| Formula | Symmetry | Case | Functional | Remark | Result |
|---|---|---|---|---|---|
| Nb₂Co₃Zn | P6₃/mmc | - | r²SCAN | - | electrons per atom (filled shells, Nb 4d) 4.5; band centre from the Fermi level (filled shells, Nb 4d) -2.10 eV; electrons per atom (filled shells, Co 3d) 7.7; band centre from the Fermi level (filled shells, Co 3d) -2.88 eV; electrons per atom (filled shells, Zn 3d) 9.9; band centre from the Fermi level (filled shells, Zn 3d) -7.50 eV |
| CoAs₂O₄ | P4₂/m | - | r2SCAN+U | - | shear modulus 26.7 GPa; Young's modulus 70.6 GPa; Poisson ratio 0.32; density 4.56 g/cm³; hydrostatic bulk modulus 65.1 GPa; universal anisotropy index 3.6 |
| CaNi₂Si₂ | P4/nmm | - | r²SCAN | - | permittivity at 633 nm (ε1) -6.9; permittivity at 633 nm (ε2) 12 |
| Rb₃ScSb₂Se₆ | C2/m | 121Sb Mössbauer spectroscopy | r2SCAN+rVV10 | - | isomer shift against InSb (Sb) -8.22 mm/s; quadrupole coupling (Sb) 0.41 mm/s; field gradient Vzz (Sb) -0.94 ×10²¹ V/m²; field gradient's asymmetry (Sb) 0.04 |
| Ba₂Sn₃ | Cmce | - | r²SCAN | - | wavelength (dip in reflectance) 570 nm; reflectance (dip in reflectance) 52 % |
| Mg₃ZnO₄ | Pm3̄m | - | HSE06 | - | calculated band gap 4.21 eV |
| Hf₄SnAsN₂ | P6̄m2 | - | r²SCAN | metallic, and in good metals electrons carry most of the heat | electronic thermal conductivity by Wiedemann Franz at 300 K 34 W/(m K); bulk over shear modulus 1.81; longitudinal sound speed 4.96 km/s; transverse sound speed 2.80 km/s; mean sound speed 3.11 km/s; Debye temperature 368 K; minimum lattice thermal conductivity 0.93 W/(m K) |
| YAlSe3 | Pm | - | r2SCAN+rVV10 | - | electron effective mass 0.56 electron masses |
| LaSi₃ | Cmcm | - | r²SCAN | - | electrons per atom (filled shells, La 5d) 2.3; band centre from the Fermi level (filled shells, La 5d) -2.44 eV; electrons per atom (filled shells, La 4f) 0.2; band centre from the Fermi level (filled shells, La 4f) -1.66 eV; electrons per atom (filled shells, Si 3p) 2.7; band centre from the Fermi level (filled shells, Si 3p) -3.08 eV |
| NiRhIr | I4mm | - | r²SCAN | - | formation energy 0.04 eV per atom |
| MgAu₁₀ | C2/m | - | r²SCAN | - | reflectance (450 nm) 42 %; reflectance (550 nm) 68 %; reflectance (633 nm) 88 %; reflectance (650 nm) 89 % |
| Ba3FeO4 | R-3c | - | r2SCAN+U | - | field gradient Vzz (Ba) -10.0 ×10²¹ V/m²; field gradient's asymmetry (Ba) 0.98; quadrupole coupling size (Ba) 57.3 MHz; highest NQR line (Ba) 32.9 MHz; field gradient Vzz (Fe) 7.30 ×10²¹ V/m²; field gradient's asymmetry (Fe) 0.00 |
| La₂Fe₂Al | Cmmm | - | r²SCAN | - | plasma frequency 2.32 eV; rms Fermi velocity 2.72 ×10⁵ m/s; resistivity times mean free path 28.0 ×10⁻¹⁶ Ω m²; lowest plasma frequency 1.50 eV; highest plasma frequency 3.29 eV; resistivity times mean free path along best axis 15.3 ×10⁻¹⁶ Ω m² |
| YIrSn₂ | Cmcm | - | r²SCAN | - | reflectance (450 nm) 46 %; reflectance (550 nm) 49 %; reflectance (633 nm) 53 %; reflectance (650 nm) 53 % |
| SrSb₂ | Pnma | - | r2SCAN+rVV10 | - | formation energy -0.81 eV per atom |
| CsInSnCl₆ | P312 | - | r2SCAN+rVV10 | - | mean Bader basin volume (Cs) 39.4 Å³; mean Bader basin volume (In) 13.6 Å³; mean Bader basin volume (Sn) 22.8 Å³; mean Bader basin volume (Cl) 34.3 Å³ |
| Pt₇ZnSi₂ | I4/mmm | - | r²SCAN | - | interband ε2 (0.5 eV) 99; interband ε2 (0.75 eV) 52; interband ε2 (1 eV) 42; interband ε2 (1.25 eV) 49; interband ε2 (1.5 eV) 35; interband ε2 (2 eV) 27 |
| potassium nitrite (KNO₂) | P2₁/c | - | HSE06 | - | calculated least direct gap 4.56 eV; calculated band gap with spin-orbit coupling 4.49 eV |
| Hf₆PtSb₂ | P6̄2m | - | r²SCAN | - | permittivity at 633 nm (ε1) -1.7; permittivity at 633 nm (ε2) 24 |
| MnZnB | Cmcm | - | r²SCAN | - | plasma frequency 4.27 eV; rms Fermi velocity 4.64 ×10⁵ m/s; resistivity times mean free path 12.9 ×10⁻¹⁶ Ω m²; lowest plasma frequency 3.02 eV; highest plasma frequency 5.13 eV; resistivity times mean free path along best axis 9.38 ×10⁻¹⁶ Ω m² |
| MgRuPt₆ | C2/m | - | HSE06 | - | calculated band gap 0.00 eV |
| LaGaN | R3̄m | - | r²SCAN | - | volume 19.3 Å³ per atom |
| Na₃P₄ | R3̄c | - | r²SCAN | - | mean Bader charge (Na) 0.83 e; mean Bader charge (P) -0.63 e |
| Ba₂MgSbAs | Cmc2₁ | - | r2SCAN+rVV10 shifted to the HSE06 gap | - | refractive index at long wavelengths 2.90; electronic permittivity 8.41; refractive index at 589 nm 3.71; birefringence at long wavelengths 0.040; birefringence at 589 nm 0.234; onset of direct absorption at 1 per μm 1.72 eV |
| Sr3Sn2VO9 | C2/m | - | r2SCAN+U | - | Curie Weiss temperature -6.2 K |
| TaRh₂Pt₄ | C2/m | - | r²SCAN | - | interband ε2 (3 eV) 21; interband ε2 (5 eV) 7.7 |
| zinc monoarsenide (ZnAs) | Imm2 | - | r²SCAN | - | mean interband ε2 from 800 to 2500 nm 7.2 |
| TbOs₂Si₂ | I4/mmm | - | r²SCAN | - | mean interband ε2 from 800 to 2500 nm 24 |
| Ba₂Ag₂CoO₂Se₂ | I4/mmm | - | r²SCAN | - | electrons per atom (filled shells, O 2p) 5.3; band centre from the valence band top (filled shells, O 2p) -2.60 eV; electrons per atom (filled shells, Se 4p) 5.1; band centre from the valence band top (filled shells, Se 4p) -2.33 eV |
| PdPtAu₂Sn₆ | P2₁/c | - | r²SCAN | - | mean Bader charge (Pd) -0.68 e; mean Bader charge (Pt) -1.15 e; mean Bader charge (Au) -0.80 e; mean Bader charge (Sn) 0.57 e |
| ZnCr₂PaO₈ | F222 | - | r2SCAN + spin-orbit coupling | - | spin magnetisation 0.23 T |
| Hf₂TiAuN | P4/mmm | - | r²SCAN | - | states at Fermi level with spin-orbit coupling 0.41 per eV per atom |